[DFT (PBEsol)] TaSi2C3 (space group Cm, no. 8), neutral Si monovacancy (site 4 of 4), 36-atom supercell, elemental reference states (remark: doubtful: the cell isn't fully relaxed): defect formation energy = 3.28 eV
[r2SCAN meta-GGA] (100) AgAl surface (space group P4/nmm, no. 129), 4.3 Å thick layer: mean NN distance = 2.767 Å, vertical distance between the film's topmost and bottommost nuclei = 2.803 Å, minimum distance between any two atoms = 2.728 Å
[PET-OMat-S (machine-learned potential)] Nb8Ta3AlMo4 (space group Pm-3m, no. 221): average volume per atom = 17.5 Å³ per atom
[r2SCAN meta-GGA] (100) InGaPSb surface (space group Pmm2, no. 25), 10.5 Å thick layer: conduction band minimum below the vacuum level = 3.97 eV
[vdW-DF-cx] HfTaSnS6 (space group P3m1), neutral Ta vacancy, 36-atom cell: near-Fermi-level density of states (DOS, window half-width ≈ 0.4 eV) = 0.203 states/eV per atom
[DFT (PBEsol)] PbTe3 (space group P4/nmm) (remark: without LO-TO splitting): highest Γ-point phonon frequency = 136 cm-1
[DFT (PBEsol)] CaPd3Si2 (space group Imm2, no. 44), Y atom occupying a Ca lattice site (site 2 of 2), site fraction 1/6: near-Fermi-level density of states (DOS, window half-width ≈ 0.4 eV) = 0.398 states/eV per atom
[DFT-LDA] CaRuRhC2 (space group I-4m2, no. 119), Ag atom occupying a Ru lattice site, site fraction 1/5: near-Fermi-level density of states (DOS, window half-width ≈ 0.4 eV) = 0.311 states/eV per atom
[DFT (PBEsol)] InGaAl2O6 (space group R3m), Mg substituting for Ga, 1 in 4 (remark: doubtful): total spin moment ms of the cell = 0.467 μB, maximum spin magnetic moment on a single atom = 0.095 μB
[r2SCAN+D3(BJ)-ATM] Ga2TeS, sheet: conduction band minimum below the vacuum level = 4.02 eV
[HSE03] InGa2AlO6 (space group R-3), (11-20) surface, 10.3 Å film: ionization energy = 8.23 eV
[HSE06 hybrid DFT] V3CrMn (space group Cmcm), (001) surface, 6.1 Å film: calculated electronic band gap = 0.00 eV
[DFT-LDA] Ge3Te4, (001) film, about 12 Å thick: WF = 5.01 eV
[mBEEF] RuCo5Al6 (space group Cmmm, no. 65), Ni atom occupying a Co lattice site (site 3 of 3), Ni doping level: 20%: near-Fermi-level density of states (DOS, window half-width ≈ 0.4 eV) = 0.382 states/eV per atom
[HSE06 hybrid DFT] Ba3Pt7Pd2 (space group C2/m, no. 12): near-Fermi-level density of states (DOS, window half-width ≈ 0.4 eV) = 0.395 states/eV per atom
[r2SCAN+rVV10] AgAlSe2O8 (space group C2/m, no. 12), Zn atom occupying an Al lattice site, site fraction 1/4 (remark: doubtful): total spin moment ms of the cell = 0.258 μB, maximum spin magnetic moment on a single atom = 0.189 μB
[r2SCAN meta-GGA] TiAu2Al (space group P4/mmm, no. 123): average volume per atom = 16.5 Å³ per atom
[BLYP] Ba3MgTaNbO9 (space group P3m1, no. 156), neutral Ba monovacancy (site 2 of 3), supercell size: 30 atoms: total spin moment ms of the cell = 1.997 μB, maximum spin magnetic moment on a single atom = 0.317 μB
[DFT (PBEsol)] Ag3Ni3TeO8 (space group C2/m, no. 12), neutral O monovacancy (next to 2 Ni and 1 Te), supercell size: 30 atoms: near-Fermi-level density of states (DOS, window half-width ≈ 0.4 eV) = 0.377 states/eV per atom, total spin moment ms of the cell = 6.004 μB, maximum spin magnetic moment on a single atom = 1.465 μB
[HSE06 hybrid DFT] SiSb4Te7 (space group P-3m1), Bi substituting for Te (site 4 of 4), 1 in 28: calculated largest Eg near the Fermi energy = 0.462 eV, calculated ε(lowest unoccupied) − ε(highest occupied) = 0.000 eV
[HSE06 hybrid DFT] Bi3SbTe6 (space group P2_1/m, no. 11) (remark: doubtful: it includes the strain energy of another functional's geometry): formation energy per atom = -0.18 eV/atom
[EAM (force field)] W2CoPt (space group I4/mmm, no. 139) (remark: without LO-TO splitting): highest Γ-point phonon frequency = 194 cm-1
[mTASK] LaYAu4 (space group P4/mmm), (101) surface, 10.4 Å film: WF = 3.64 eV
[r2SCAN meta-GGA] SrInSn4 (space group Immm, no. 71): a = 4.577 Å, b = 7.175 Å, lattice constant c = 10.76 Å
[MACE-MPA-0 (machine-learned potential)] TiNiCo2Al10 (space group I4/mmm, no. 139): Hill shear modulus = 55.66 GPa, Young's modulus (Voigt–Reuss–Hill average) = 143.6 GPa, highest zone-center phonon frequency of the computed cell = 365.2 cm-1, polycrystalline Poisson's ratio ν (Hill average) = 0.290, longitudinal wave velocity of the polycrystalline aggregate = 6.917 km s⁻¹, aggregate shear-wave velocity VS = 3.761 km s⁻¹
[DFT (PBEsol)] HfRh6Al5 (space group Cmmm), (010) surface, 12.6 Å film: WF = 4.97 eV
[r2SCAN+D3(BJ)-ATM] Mo10Si5P (space group C2, no. 5), neutral antisite Mo on the Si sublattice (next to 10 Mo), supercell size: 32 atoms: near-Fermi-level density of states (DOS, window half-width ≈ 0.4 eV) = 0.638 states/eV per atom
[r2SCAN meta-GGA] VSn2Se6 (space group R-3, no. 148), sheet, N = 2 layers (remark: not the ground state; doubtful): WF = 5.85 eV
[WC] (101) CaCo2Sn2 surface (space group I4/mmm, no. 139), 3.9 Å thick layer (remark: doubtful: it includes the strain energy of another functional's geometry): specific surface energy = 1.28 J/m2
[DD-r2SCANH] Mg3MoO6 (space group R3): calculated largest Eg near the Fermi energy = 4.733 eV, calculated ε(lowest unoccupied) − ε(highest occupied) = 4.733 eV
[HISS] Ga2S2Te (space group I4_1md, no. 109), Sn atom occupying a Te lattice site, site fraction 1/6: calculated ε(lowest unoccupied) − ε(highest occupied) = 1.375 eV
[r2SCAN meta-GGA] YScNb2O8 (space group I-4, no. 82): average volume per atom = 11.7 Å³ per atom